First-principles data

[r²SCAN+rVV10] K2LiAlAs2 (Ibam): total magnetic moment per atom = 0.00 μB/atom
[DD-RSH-CAM with spin-orbit coupling] NbAl3Ca3Si2O14 (P321, no. 150): computed Eg = 7.67 eV
[HSE] TaInBa4O8 (Cmmm, no. 65): total magnetic moment per atom = 0.00 μB/atom
[r²SCAN+rVV10] YAs3S6 (R-3, no. 148): volume = 26.0 Å³/atom
[r²SCAN+U] Ni3(PO4)(P2O7) (P21/c): elastic shear modulus = 44 GPa, modulus of elasticity in tension = 107 GPa
[r²SCAN] Hf2ScSb (Cmcm, no. 63): mass density = 9.46 g/cm3, decomposition energy ΔEd (compound minus competing phases) = -36 meV per atom, density of states at the Fermi level = 0.752 per eV per atom
[AMSET without the carriers' screening of phonons (r²SCAN's bands fitted to HSE06's, with spin-orbit coupling)] Na2GeS3 (P2_1/c, no. 14): μe (AMSET, 600 K) = 4 cm²/(V s), maximum n-type power factor at 600 K (AMSET) = 1.5 μW/(cm K²), S (AMSET, ne = 10¹⁹ cm⁻³, T = 600 K) = -351 μV K⁻¹, maximum figure of merit zT under electron doping at 600 K using an assumed lattice thermal conductivity = 0.09, AMSET electron mobility along the second-best axis at 600 K = 5 cm²/(V s), Fröhlich scattering rate for electrons in the pristine material at 600 K = 442.0 per ps
[r²SCAN] NiTeO4 (P2_1/c, no. 14): total magnetic moment per atom = 0.00 μB/atom
[GGA-PBEsol] Nb3Ge2 (P4/mbm, no. 127): electrical resistivity due to phonon scattering at 300 K along the least resistive direction = 46.01 μΩ cm, ρ_max/ρ_min over crystal directions = 2.17, ρph(77 K) from Ziman's resistivity formula = 8.84 μΩ cm, relative temperature coefficient of the electron-phonon resistivity, d(ln ρ)/dT, at 300 K = 0.362 % per K, Drude relaxation time at 300 K = 5.9 fs, plasma frequency (PBEsol) = 3.84 eV
[a fit to the RPA's screening (on r²SCAN's bands)] In3Hg2Ag3Te8 (P-4, no. 81): screening parameter μ = 1.12 Å⁻¹
[r²SCAN+U+rVV10] MoV3O6 (R3, no. 146) (remark: without LO-TO splitting): maximum zone-center phonon frequency (no LO-TO splitting) = 661 cm-1
[r²SCAN] L12 Ir3Sc(110) surface (Pm-3m, no. 221): electron work function = 4.42 eV
[ensemble Monte Carlo (on r²SCAN's valleys corrected by HSE06)] SnCdCuAgS4 (I-4, no. 82), bands: hse06, direction: fastest, kelvin: 300, field: 47, length: 50: electron peak velocity v_peak = 1.73 10⁷ cm/s, electric field to reach 90% of the maximum electron drift velocity = 18 kV/cm, field strength at which the electron drift velocity vd peaks = 25 kV/cm, drop in electron drift velocity from its peak to its value at twice the peak field = 24 %, electron drift velocity under an applied field of 47 kV/cm = 1.36 10⁷ cm/s, mean electron energy ⟨E⟩ (F = 47 kV/cm) = 0.517 eV
[r²SCAN] W2InNaO8 (P2/c, no. 13): E_f = -2.26 eV/atom
[AMSET without the carriers' screening of phonons (r²SCAN's bands fitted to HSE06's, with spin-orbit coupling)] PtK2S2 (Immm, no. 71), temperature: 600, bands: hse06, carriers: electrons, doping: 19: μe (AMSET, 600 K) = 6 cm²/(V s), AMSET electron mobility along the second-best axis at 600 K = 6 cm²/(V s), polar optical phonon (POP) fraction of intrinsic electron scattering at 600 K = 97 %, Fröhlich scattering rate for electrons in the pristine material at 600 K = 385.4 per ps, AMSET-calculated mobility at 600 K for an electron concentration of 10¹⁹ cm⁻³ = 6 cm²/(V s), σ (AMSET, ne = 10¹⁹ cm⁻³, T = 600 K) = 9 S/cm
[G0W0@r²SCAN] AlS (R3m, no. 160): computed direct–fundamental quasiparticle gap difference (G₀W₀, electron–hole interaction neglected) = 1.06 eV